Computed values

Calculations on the band of the symmetric N-C stretch of CH3 bonded to N (one mode per cell) at the reacting site before the step O-Hf(C5H5)(NMe2)(OH)* + H2O → O-Hf(C5H5)(OH)2* + HNMe2 (earlier: HfCp(NMe2)3 binds at O-H and loses NMe2 as HNMe2, then H2O replaces the grafted group's NMe2 with OH, releasing HNMe2) on α-cristobalite SiO2(101) with 4.9 single silanols per nm² (1.6 nm² cell) with DFT (PBEsol) yield a bond length averaged over the stretching bonds of 1.455 Å.